DFT results

Task: estimate the SevenNet-0 (machine-learned potential) result for a neutral vacant Cu site (Vac_Cu) in tetragonal BaLaCuO4 in I4mm, No. 107 (supercell size: 35 atoms, reference: pure elements).
Answer: defect formation enthalpy ΔHf 2.25 eV

Q: What does hybrid DFT (HSE06) give for the (110) surface of HfRuFeGa in F-43m (4.3 Å film) (remark: doubtful: it includes the strain energy of another functional's geometry)?
A: The E_surf is 1.38 J m⁻².

Task: estimate the PET-OMat-S (machine-learned potential) result for a (10-10)-oriented surface of hexagonal La3Pt2NiSn3 in P-62m, No. 189 (thickness t = 6.6 Å).
Answer: E_surf 0.90 J m⁻²

Q: What does hybrid DFT (HSE06) give for a (100)-oriented surface of tetragonal Hg4ZnS5 in I-4m2, No. 119 (thickness t = 4.1 Å)?
A: The calculated smallest direct gap is 2.225 eV.

Task: estimate the r²SCAN+D3(BJ) result for Sc substituting for Ti (Sc_Ti) in trigonal ZrTiSnS6 in P3m1, No. 156 (sublattice concentration 1/4) (remark: doubtful).
Answer: total spin magnetic moment of the cell 1 Bohr magnetons

Task: estimate the r²SCAN+D3(BJ) result for a neutral vacant Hf site (Vac_Hf) (site 1 of 4) in monoclinic Hf4SSe3Te4 in Pm, No. 6 (supercell size: 24 atoms, reference: pure elements).
Answer: defect formation enthalpy ΔHf 5.01 eV

Q: What does PET-MAD-S 1.6 (machine-learned potential) give for Y substituting for Sc (Y_Sc) in triclinic BaScTe3 in P-1, No. 2 (sublattice concentration 1/6) (remark: doubtful: it relaxed to a cell whose proportions differ from the given one's by over 8%)?
A: The substitution energy is -0.69 eV.

Q: What does PET-OMat-S (machine-learned potential) give for a (101)-oriented surface of tetragonal Nb2Co in I4/mcm, No. 140 (thickness t = 7.7 Å)?
A: The E_surf is 2.35 J m⁻².